Calculated properties

corundum (aluminum(III) oxide), Ru atom occupying an Al lattice site, charge 0, spin 1/2, about C3 symmetry, nucleus: Ru with 6 O at 2.00 to 2.03 Å, part of the defect and with the most spin by HSE (remark: transition-metal guests' couplings missed their lab check; the orbital term is left out, and may be large) -> isotropic ¹⁰¹Ru hyperfine coupling a 75.4 MHz, axial ¹⁰¹Ru hyperfine coupling b (A∥ = a + 2b) -34.4 MHz